Calculated properties

According to r2SCAN+U, Fe5Ti3O12 (P1) has a mass density of 4.87 g/cm^3.